DFT results

crystal; symmetry; theory; result
ZrGeO₄; I-4m2; DFT-PBEsol; "Voigt–Reuss–Hill shear modulus 55.09 GPa; Young's modulus E in the Hill approximation 150.0 GPa; C11 306.9 GPa; C12 100.5 GPa; C13 136.8 GPa"
Sr₂HgGe; Fm-3m; DFT-PBEsol; V/N 28.5 Å³ per atom